Calculated properties

A Se-on-W antisite in W₇MoSe₁₆ (No. 187) (3k site at (0.83, 0.17, 0.5), growth conditions most favorable to the defect) was studied in r2SCAN+rVV10 with HSE06 band edges, where its midgap formation energy equals 2.91 eV.